Computed values

A Ge-for-Si substitution (GeSi) (site 3 of 6) in Ti2ZrNbSi8 (space group #8) (1/32 substitution) was studied in r2SCAN, where its density of states within about 0.4 eV of the Fermi level equals 0.321 states/eV per atom.
Within r2SCAN, a neutral Rh vacancy in TiRh3 (space group Pm-3m) (32-atom cell) is found to have a density of states within about 0.4 eV of the Fermi level of 0.870 states/eV per atom.
Within r2SCAN, a Co-for-Cu substitution (CoCu) in ThCu2 (space group #191) (8.33% Co doping) is found to have a density of states within about 0.4 eV of the Fermi level of 0.693 states/eV per atom.
A neutral vacant S site (VS) in Co3S4 (space group #141) (simulation box of 28 atoms) was studied in r2SCAN, where its density of states within about 0.4 eV of the Fermi level equals 0.527 states/eV per atom, its spin polarisation near the Fermi level equals -19.35 %, its net spin moment of the cell equals 5.817 μB and its largest spin moment on one atom equals 1.661 μB.
MgCo6Si4Ge2 (space group #156) was studied in RPBE, where its density of states within about 0.4 eV of the Fermi level equals 0.487 states/eV per atom.
A Sb-for-S substitution (SbS) in SnPtSSe3 (space group #156) (1/4 substitution) was studied in rSCAN, where its density of states within about 0.4 eV of the Fermi level equals 0.187 states/eV per atom.
FeB-type TiB was studied in SCAN, where its density of states within about 0.4 eV of the Fermi level equals 0.492 states/eV per atom.
Within r2SCAN, a Fe-for-Co substitution (FeCo) in C15 ZrCo2 (1/16 substitution) (remark: doubtful: the cells may be in different spin or electronic states, so their differences needn't come from the stated change) is found to have a density of states within about 0.4 eV of the Fermi level of 0.901 states/eV per atom and a net spin moment of the cell of 17.36 μB.
A P-for-S substitution (PS) in Cd3SSe2 (space group #164) (1/4 substitution) was studied in LDA (remark: doubtful), where its density of states within about 0.4 eV of the Fermi level equals 0.277 states/eV per atom.
Within PBEsol, Mg6CoNi2 (space group #3) is found to have a density of states within about 0.4 eV of the Fermi level of 0.650 states/eV per atom, a spin polarisation near the Fermi level of -24.56 %, a largest spin moment on one atom of 0.848 μB and an energy of mixing from Mg2Ni and Mg2Co in the P6222 structure of 16.29 meV/atom.
A neutral Ca vacancy in CaN2 (space group I4/mmm) (24-atom cell) was studied in r2SCAN, where its density of states within about 0.4 eV of the Fermi level equals 0.443 states/eV per atom.
Rh2LiAuPb8 (space group #89) was studied in PBE, where its density of states within about 0.4 eV of the Fermi level equals 0.499 states/eV per atom.
Within PBE, an Al-for-Ga substitution (AlGa) in Sr2In2GaPb (space group #156) (1/4 substitution) is found to have a density of states within about 0.4 eV of the Fermi level of 0.461 states/eV per atom.
An As-for-Si substitution (AsSi) in CoNiSi4 (space group #123) (25% As doping, -1% biaxial strain in the (001) plane) was studied in r2SCAN, where its density of states within about 0.4 eV of the Fermi level equals 0.275 states/eV per atom.
Within GFN1-xTB (tight binding), Sb substituting for Ti in TiPtSe4 (space group P-3m1) (1 in 4) is found to have a density of states within about 0.4 eV of the Fermi level of 0.832 states/eV per atom.
A Ge-for-Al substitution (GeAl) (next to 2 Ag, 6 Al and 4 Cu) in AgCuAl2 (space group #10) (12.5% Ge-doped, at a (001) biaxial strain of +2.4% (ordered structure's axes)) was studied in r2SCAN, where its density of states within about 0.4 eV of the Fermi level equals 0.320 states/eV per atom.
lautite (CuAsS) (space group #62) was studied in optB88-vdW, where its density of states within about 0.4 eV of the Fermi level equals 0.076 states/eV per atom.
TiTaGe2Si2 (space group #5) was studied in PBEsol, where its density of states within about 0.4 eV of the Fermi level equals 0.308 states/eV per atom.
Within GFN1-xTB (tight binding), ordered NbS0.75Se1.25 (space group #156) is found to have a density of states within about 0.4 eV of the Fermi level of 1.039 states/eV per atom.
Within PBEsol, TaWSe4 (space group #187) is found to have a density of states within about 0.4 eV of the Fermi level of 0.368 states/eV per atom.
Within PBE, an As-for-Si substitution (AsSi) (next to 3 Ge, 2 Si and 5 W) in W3GeSi5 (space group #42) (1/15 substitution) is found to have a density of states within about 0.4 eV of the Fermi level of 0.178 states/eV per atom.
Within PBEsol, WReS3Te (space group #11) is found to have a density of states within about 0.4 eV of the Fermi level of 0.377 states/eV per atom.
Within PBEsol, a neutral Sb interstitial in rhombohedral Sb (space group R-3m) (32-atom cell) is found to have a density of states within about 0.4 eV of the Fermi level of 0.478 states/eV per atom.
Within PBE, a neutral Pb vacancy in PbGe7 (space group P3m1) (32-atom cell) is found to have a density of states within about 0.4 eV of the Fermi level of 0.286 states/eV per atom.